First-principles data

With r2SCAN, we obtain for Pt14CuGe (Cmmm) an electrons per atom (filled shells, Pt 5d) of 8.9, a band centre from the Fermi level (filled shells, Pt 5d) of -3.32 eV, an electrons per atom (filled shells, Cu 3d) of 9.7, a band centre from the Fermi level (filled shells, Cu 3d) of -2.34 eV, an electrons per atom (filled shells, Ge 4s) of 1.5 and a band centre from the Fermi level (filled shells, Ge 4s) of -9.42 eV. Calculations on barium cobalt titanium oxide (Ba4CoTi2O10) (Cmce, #64) with r²SCAN+U yield an electrons per atom (filled shells, O 2p) of 5.1 and a band centre from the valence band top (filled shells, O 2p) of -1.88 eV. With r²SCAN+rVV10, we obtain for C10H12S3 (C2/m) an electrons per atom (filled shells, C 2p) of 3.1, an electrons per atom (filled shells, H 1s) of 0.7, a band centre from the valence band top (filled shells, H 1s) of -5.33 eV, an electrons per atom (filled shells, S 3p) of 4.1 and a band centre from the valence band top (filled shells, S 3p) of -3.15 eV. Calculations on Y2NS (R3m, #160) with r2SCAN yield an electrons per atom (filled shells, Y 4d) of 1.7, a band centre from the Fermi level (filled shells, Y 4d) of -3.29 eV, an electrons per atom (filled shells, N 2p) of 4.1, a band centre from the Fermi level (filled shells, N 2p) of -3.61 eV, an electrons per atom (filled shells, S 3p) of 4.7 and a band centre from the Fermi level (filled shells, S 3p) of -4.40 eV. Calculations on intermetallic Gd5Ru2 (C2/c, #15) with r2SCAN yield an electrons per atom (filled shells, Gd 5d) of 2.0, a band centre from the Fermi level (filled shells, Gd 5d) of -1.73 eV, an electrons per atom (filled shells, Gd 4f) of 7.0, a band centre from the Fermi level (filled shells, Gd 4f) of -5.25 eV, an electrons per atom (filled shells, Ru 4d) of 7.5 and a band centre from the Fermi level (filled shells, Ru 4d) of -2.00 eV. With r²SCAN+rVV10, we obtain for MgBr2·9H2O (C2/c, #15) an electrons per atom (filled shells, O 2p) of 5.1, a band centre from the valence band top (filled shells, O 2p) of -4.13 eV, an electrons per atom (filled shells, H 1s) of 0.4, a band centre from the valence band top (filled shells, H 1s) of -6.95 eV, an electrons per atom (filled shells, Br 4p) of 5.6 and a band centre from the valence band top (filled shells, Br 4p) of -0.37 eV. Calculations on InNbO4 (Cmmm) with r2SCAN yield an electrons per atom (filled shells, O 2p) of 4.9 and a band centre from the valence band top (filled shells, O 2p) of -2.38 eV. Calculations on K3CuS2 (R-3c) with r²SCAN+rVV10 yield an electrons per atom (filled shells, K 3p) of 6.0, a band centre from the valence band top (filled shells, K 3p) of -13.54 eV, an electrons per atom (filled shells, Cu 3d) of 9.8, a band centre from the valence band top (filled shells, Cu 3d) of -1.39 eV, an electrons per atom (filled shells, S 3p) of 5.3 and a band centre from the valence band top (filled shells, S 3p) of -1.51 eV. Calculations on FeNi14P (P4/mmm) with r2SCAN yield an electrons per atom (filled shells, Fe 3d) of 6.6, a band centre from the Fermi level (filled shells, Fe 3d) of -3.59 eV, an electrons per atom (filled shells, Ni 3d) of 8.8, a band centre from the Fermi level (filled shells, Ni 3d) of -2.34 eV, an electrons per atom (filled shells, P 3p) of 3.8 and a band centre from the Fermi level (filled shells, P 3p) of -6.01 eV. With r2SCAN, we obtain for intermetallic FeRhPd (I4mm, #107) an electrons per atom (filled shells, Fe 3d) of 6.4, a band centre from the Fermi level (filled shells, Fe 3d) of -3.60 eV, an electrons per atom (filled shells, Rh 4d) of 8.4, a band centre from the Fermi level (filled shells, Rh 4d) of -2.45 eV, an electrons per atom (filled shells, Pd 4d) of 9.3 and a band centre from the Fermi level (filled shells, Pd 4d) of -3.05 eV. Calculations on Ba2PtAgN (P4/mmm) with r²SCAN+rVV10 yield an electrons per atom (filled shells, Ba 5p) of 5.9, a band centre from the Fermi level (filled shells, Ba 5p) of -14.05 eV, an electrons per atom (filled shells, Pt 5d) of 8.6, a band centre from the Fermi level (filled shells, Pt 5d) of -4.09 eV, an electrons per atom (filled shells, Ag 4d) of 9.9 and a band centre from the Fermi level (filled shells, Ag 4d) of -5.17 eV. With r2SCAN, we obtain for Ta4Zn3 (P6/mmm) an electrons per atom (filled shells, Ta 5d) of 4.3, a band centre from the Fermi level (filled shells, Ta 5d) of -2.11 eV, an electrons per atom (filled shells, Zn 3d) of 9.9 and a band centre from the Fermi level (filled shells, Zn 3d) of -7.42 eV. Calculations on sodium cobalt zirconium fluoride (NaCoZr2F11) (C2/m, #12) with r²SCAN+U yield an electrons per atom (filled shells, Co 3d) of 7.1, a band centre from the valence band top (filled shells, Co 3d) of -1.97 eV, an electrons per atom (filled shells, Zr 4d) of 1.5, a band centre from the valence band top (filled shells, Zr 4d) of -4.94 eV, an electrons per atom (filled shells, F 2p) of 5.6 and a band centre from the valence band top (filled shells, F 2p) of -3.79 eV. With r2SCAN, we obtain for Au2InSb (R-3m) an electrons per atom (filled shells, Au 5d) of 9.6, a band centre from the Fermi level (filled shells, Au 5d) of -4.75 eV, an electrons per atom (filled shells, In 5s) of 1.5, a band centre from the Fermi level (filled shells, In 5s) of -5.19 eV, an electrons per atom (filled shells, In 5p) of 1.9 and a band centre from the Fermi level (filled shells, In 5p) of -3.58 eV. Calculations on intermetallic ZrMn6GaSn5 (P-6m2, #187) with r2SCAN yield an electrons per atom (filled shells, Ga 4p) of 2.6, a band centre from the Fermi level (filled shells, Ga 4p) of -3.03 eV, an electrons per atom (filled shells, Sn 5s) of 1.5, a band centre from the Fermi level (filled shells, Sn 5s) of -7.65 eV, an electrons per atom (filled shells, Sn 5p) of 3.0 and a band centre from the Fermi level (filled shells, Sn 5p) of -3.36 eV. Calculations on Ti8Ga4CN3 (P-3m1) with r2SCAN yield an electrons per atom (filled shells, Ti 3d) of 2.7, a band centre from the Fermi level (filled shells, Ti 3d) of -2.54 eV, an electrons per atom (filled shells, Ga 4s) of 1.2, a band centre from the Fermi level (filled shells, Ga 4s) of -6.24 eV, an electrons per atom (filled shells, Ga 4p) of 2.3 and a band centre from the Fermi level (filled shells, Ga 4p) of -2.88 eV. Calculations on PaPuSe4 (P4/mmm) with r²SCAN+rVV10 yield an electrons per atom (filled shells, Se 4p) of 4.3 and a band centre from the Fermi level (filled shells, Se 4p) of -3.20 eV. With r2SCAN, we obtain for YbFe6Ge6 (P6/mmm) an electrons per atom (filled shells, Ge 4s) of 1.4, a band centre from the Fermi level (filled shells, Ge 4s) of -9.22 eV, an electrons per atom (filled shells, Ge 4p) of 2.9 and a band centre from the Fermi level (filled shells, Ge 4p) of -3.94 eV. Calculations on intermetallic ScMg14Zr (P4/mmm, #123) with r2SCAN yield an electrons per atom (filled shells, Sc 3d) of 2.4, a band centre from the Fermi level (filled shells, Sc 3d) of -0.93 eV, an electrons per atom (filled shells, Zr 4d) of 4.1 and a band centre from the Fermi level (filled shells, Zr 4d) of -1.14 eV. With r2SCAN, we obtain for lanthanum gold germanide (La4AuGe) (Pnma, #62) an electrons per atom (filled shells, Ge 4s) of 1.4, a band centre from the Fermi level (filled shells, Ge 4s) of -7.93 eV, an electrons per atom (filled shells, Ge 4p) of 2.9 and a band centre from the Fermi level (filled shells, Ge 4p) of -1.82 eV. Calculations on nickel platinum germanide (Ni2Pt6Ge) (C2/m, #12) with r2SCAN yield an electrons per atom (filled shells, Ge 4p) of 2.8 and a band centre from the Fermi level (filled shells, Ge 4p) of -5.43 eV. Calculations on intermetallic TaFeRhPt (Pmmm, #47) with r2SCAN yield an electrons per atom (filled shells, Pt 5d) of 8.9 and a band centre from the Fermi level (filled shells, Pt 5d) of -4.63 eV. Calculations on intermetallic LaNi2Pt (R-3m, #166) with r2SCAN yield an electrons per atom (filled shells, La 5d) of 2.4, a band centre from the Fermi level (filled shells, La 5d) of -2.99 eV, an electrons per atom (filled shells, La 4f) of 0.3, a band centre from the Fermi level (filled shells, La 4f) of -2.10 eV, an electrons per atom (filled shells, Ni 3d) of 8.8 and a band centre from the Fermi level (filled shells, Ni 3d) of -1.74 eV. Calculations on AsSF (P21/m) with r²SCAN+rVV10 yield an electrons per atom (filled shells, F 2p) of 5.5 and a band centre from the valence band top (filled shells, F 2p) of -4.77 eV.